According to r2SCAN meta-GGA, the hexagonal Be3 Cu13 Ge2 (10-10) surface in P-6m2 has a surface energy per unit area of 1.2 J m-2.

At the r2SCAN+rVV10 level, the trigonal As4 C16 Hf15 Ti4 (0001) surface in P-3m1 shows a surface energy per unit area of 0.6 J m-2.